First-principles data

HfTa5Mo6 (space group Immm), (001) surface, 13.6 Å film; r2SCAN; E_surf 2.86 J/m2
(100)-oriented MnFe3Co surface (space group Imm2), t_film = 3.6 Å; PBEsol (remark: doubtful); E_surf 3.18 J/m2
PdCu4Au2 (space group P-4m2); r2SCAN; calculated E_gap 0.00 eV
(11-20)-oriented ordered Mg0.8Cd0.2Te surface (space group R3m), t_film = 6.8 Å; SCAN; ionisation energy 5.81 eV
NbVC (space group C2/m); PBEsol; softest optical mode frequency at q = 0 (negative if unstable) 169.2 cm^-1
KAlS2 (space group C2), K_i×, cell size N_atoms = 32; rMS-RPBEl (remark: doubtful); total spin moment per cell 0.994 μ_B
Co5Pt6Cu, (010) film, about 11 Å thick ({110} on the underlying tetragonal axes), with Ni for the outermost Co; HSE06 (remark: doubtful: the cells may be in different spin or electronic states, so their differences needn't come from the stated change); net magnetization 0.89 μB/atom
ThOPo (space group P4/nmm), two-dimensional crystal, thickness of 2 layers; HSE06+D3(BJ); calculated E_gap 1.26 eV
(11-20)-oriented Y2CF2 surface (space group P-3m1), t_film = 10.9 Å; PBEsol; calculated E_gap 1.11 eV
(001)-oriented FeCo2 surface (space group C2/m), t_film = 4.0 Å; HISS (remark: doubtful: it includes the strain energy of another functional's geometry); E_surf 2.27 J/m2
ZrNi5As (space group P4/mmm), Ga_As, 1 out of 4; HSE06; substitution energy E_sub 0.09 eV
Pt4PdAu (space group P4/mmm); PBEsol; DOS within ~0.4 eV of EF 1.312 states/eV per atom
(11-20)-oriented NbMoN2 surface (space group P63/mmc), t_film = 4.3 Å; PBEsol; DOS within ~0.2 eV of EF 0.848 states/eV per atom
(110)-oriented PtGe2 surface (space group Fm-3m), t_film = 10.6 Å; TM; work function 4.70 eV
(100)-oriented CsNaPo surface (space group P4/nmm), t_film = 5.4 Å; LDA; E_surf 0.32 J/m2
Hf6GaSb2 (space group P-62m), Pb_Sb, 1 out of 6; PBEsol; DOS within ~0.4 eV of EF 0.403 states/eV per atom
ordered Cd0.75Zn0.25Te (space group Pm), Hg_Cd (site 1 of 3), 1 out of 12; PBE0; calculated max. energy gap near EF 2.101 eV; calculated energy gap between occupied and unoccupied states 2.101 eV
Ca2SF2 (space group P-3m1); HISS; calculated minimum direct band gap 5.269 eV
ZrVN2 (space group P3m1); PET-OMAD-S (machine-learned potential); bulk modulus B 262 GPa
(110)-oriented HfAuAg surface (space group P4/mmm), t_film = 9.9 Å; r2SCAN; mean distance to the closest neighbouring atom 2.847 Å; film thickness measured between the outermost atomic centers 7.673 Å; minimum nearest-neighbour distance 2.829 Å
Ba3ScTa2O9 (space group P-3m1), Vac_Ta×, cell size N_atoms = 30; WC; DOS within ~0.4 eV of EF 0.636 states/eV per atom
Cu2CdO4 (space group I41/a); DSH; calculated max. energy gap near EF 2.379 eV; calculated energy gap between occupied and unoccupied states 2.379 eV
Sn3Se4, Bi substituting for Sn (site 1 of 2) in a sheet, 1 in 12; r2SCAN (remark: doubtful: the cells may differ in a second way, such as a distortion that only some of them made, so their differences needn't come from the stated change); substitution energy E_sub 0.01 eV
(10-10)-oriented FeCo3 surface (space group P-3m1), t_film = 4.2 Å; HSE06; calculated E_gap 0.00 eV